* amorphous fluorinated silicon oxide (SiOF) with 7 at.% fluorine (simulation cell Si36F8O68), reaction Si-O + H2O → Si-OH + H-O of one molecule with one Si-O bond, a single typical 1.62 Å bond between the attacked Si (bound to 4 O) and the leaving O (bound to 2 Si, bond angle 135°): rev-vdW-DF2 on r²SCAN+rVV10 geometries (remark: not checked against measurements; the glass is a bond-switching model) energy of the molecule beside the bond before it reacts (relative to the free gas and the empty glass) -0.39 eV
* a-InGaZnO4 obtained at a quenching rate of 3 K ps⁻¹, O atom (bonded to 1 Ga and 3 Zn; 2.89 Å from the defect) at an O vacancy holding one H (charge -1; as H on metal; the missing O was bonded to 1 Ga and 2 Zn; nearest metals Ga at 1.8 Å, Zn at 2.0 Å, Zn at 2.7 Å, Ga at 3.0 Å and Ga at 3.3 Å): LAK on r²SCAN geometries (remark: such values missed their lab check; a learned potential made the glass; metals trap two of the electrons, and in HSE06 such forms are almost never as stable as charge +1; includes a lasting rearrangement of the glass) quadrupole coupling C_Q of ¹⁷O 2.31 MHz
* Cu (Fm-3m, cubic), brittle cleavage along a (111) sheet of Rh solutes occupying Cu lattice sites, 4.52 Rh atoms/nm² (1 per 4 primitive surface cells), charge-neutral supercell, cleaved between atomic layers 2.06 Å apart: PBEsol on rescaled r²SCAN geometries (remark: the same calculation in r2SCAN missed its lab check) change in the relaxed work of separation per Rh atom (its segregation energy from the crystal to the new surface, negative if it embrittles) 0.22 eV, relative change in the relaxed work of separation (from the pure crystal's) 4.8 %
* h-BN, nitrogen–boron divacancy, q = -1, S = 1/2, near-C_2v symmetry, at the experimental lattice constants: PBEsol on HSE06 geometries net spin on all the B atoms 0.04 electrons, net spin on all the N atoms 0.96 electrons
* gas-phase reaction Si(NHEt)(NMe2)3 → Si(NH2)(NMe2)3 + C2H4: transition-state theory on PBE0-D3(BJ) (remark: not checked against measurements) log10 of the high-pressure rate constant in s⁻¹ (200 °C) -18.2, log10 of the high-pressure rate constant in s⁻¹ (300 °C) -12.7, log10 of the high-pressure rate constant in s⁻¹ (400 °C) -8.8
* gaseous YCl3(C2H4): PBE0-D3(BJ) dipole moment 3.81 D, HOMO energy -8.78 eV, calculated HOMO-LUMO gap 6.11 eV, zero-point energy 146.6 kJ/mol, standard entropy at 298 K 437 J/(mol K), harmonic wavenumber of the strongest infrared band 371 cm-1
* the aqueous equilibrium [WO(O2)2(OH)(H2O)]⁻ + H2O2 ⇌ [WO(HO2)(O2)2(H2O)]⁻ + H2O, ligand, in any protonation state: peroxide: ωB97M-V/C-PCM//B3LYP-D4 with no outer waters (remark: not checked against measurements, and ωB97M-V/SMD's mean absolute error on binding constants is 8.1 log units; a structure keeps a stray imaginary mode) log10 of the equilibrium constant at 25 °C -0.8
* gaseous Ni(OH)(Me-amd), name: (N,N'-dimethylacetamidinato)(hydroxo)nickel: ωB97M-V//ωB97X-D3(BJ) (remark: not checked against measurements; the double hybrid and the other functionals disagree) vertical electron affinity 0.44 eV, adiabatic electron affinity 0.87 eV, anion vertical detachment energy 1.18 eV
* the reaction Mo(NH)(PF3)3* → Mo(PF3)3* + NH* on Mo/N-terminated β-Mo2N(001): harmonic transition-state theory on r²SCAN+rVV10//rev-vdW-DF2 (remark: the same calculation in rev-vdW-DF2 missed its lab check on barriers) log10 of the forward rate constant in s⁻¹ (200 °C) 7.2, log10 of the forward rate constant in s⁻¹ (300 °C) 8.3, log10 of the forward rate constant in s⁻¹ (400 °C) 9.1, log10 of the backward rate constant in s⁻¹ (300 °C, per site at unit coverages) 8.7
* hydroxylated hexagonal La2O3(0001) surface with 10.0 OH/nm², band of the O-H stretch of OH bonded to two La (mixed with the O-H stretch of OH bonded to three La; one mode per cell), simulation cell of 1.2 nm²: DFT (PBEsol) (remark: not checked against measurements; one of several forms of this termination; rough, from few k-points) infrared intensity (per cell, summed over both in-plane directions) 8.2 km/mol
* single Sn atom on freestanding pristine monolayer InSe: RPBE on r²SCAN+rVV10 geometries (remark: the same calculation in r2SCAN+rVV10 missed its lab check) binding energy (at its deepest site, against the free atom, positive if bound) 0.92 eV, energy relative to the free atom (at the transition state for passing through) 0.88 eV
* amorphous In-Ga-Zn-O (In:Ga:Zn = 2:1:2), O atom (bonded to 2 In, 1 Ga and 1 Zn at 1.97 to 2.25 Å), no defects, quench #2: HSE06 on r²SCAN geometries (remark: such values missed their lab check; a learned potential made the glass) quadrupole coupling C_Q of ¹⁷O 2.85 MHz